Simulation summary

BaThWN4 (P21/m, no. 11) by DFT-r2SCAN -> energy spacing of the two uppermost valence bands 0.08 eV